compound & symmetry & case & theory & remark & result \\
\hline
amorphous CoSi$_2$ (a-CoSi$_2$) & - & liquid-quenched & GGA-PBEsol & not fully relaxed; a learned potential made the glass & electronic density of states at the Fermi energy 0.35 states/(eV atom); energy above the Fm-3m crystal 0.282 eV/atom \\
TaN & Fm-3m & randomly distributed H_N substitutional defects, concentration 6% on the nitrogen sublattice, 2.9 per 100 sites overall & GGA-PBEsol & the perfect host distorts too & N(E$_F$) 0.31 states/(eV atom) \\
RuAl & Pm-3m & freestanding 1.12-nm-thick (111)-oriented thin film, atomic layers: 13, termination: Al on both faces & r2SCAN meta-GGA & - & N(E$_F$) 0.979 states/(eV atom) \\
MoSi$_2$ & I4/mmm & freestanding 0.68-nm-thick (110)-oriented thin film, 3 atomic planes, ordered array of 5.6 N adatoms per nm² on the upper surface & RPBE on rescaled r2SCAN geometries & - & DOS(E$_F$) normalised by the number of atoms in the conductor 0.375 states/(eV atom) \\
TaC & Fm-3m & randomly distributed Cl_C substitutional defects, concentration 24% on the carbon sublattice, 12.0 per 100 sites overall & r2SCAN on PBEsol geometries & the lattice partly rebuilt itself on relaxing; a cell changed shape, which a film might not allow; not fully relaxed & N(E$_F$) 0.35 states/(eV atom) \\
Ir & Fm-3m & free-standing [110] NW (diameter 0.82 nm), 10 atoms/cell & PBEsol on rescaled r2SCAN geometries & functionals differ widely on its moments & N(E$_F$) 2.13 states/(eV atom) \\
TiN & Fm-3m & freestanding 0.75-nm-thick (110)-oriented thin film, thickness of 5 atomic planes & RPBE on rescaled r2SCAN geometries & - & N(E$_F$) 0.536 states/(eV atom) \\
CoSi & P213 & free-standing 1.1 nm thick (100) film, 20 atomic layers, both faces Co/Si-terminated and cut 0.87 Å above the next Co/Si layer & PBEsol + non-self-consistent spin-orbit coupling on rescaled r2SCAN geometries & functionals differ widely on its moments & N(E$_F$) 0.648 states/(eV atom) \\
Cu & Fm-3m & freestanding 0.88-nm-thick (110)-oriented thin film, thickness of 7 atomic planes & PBEsol on rescaled r2SCAN geometries & - & N(E$_F$) 0.301 states/(eV atom) \\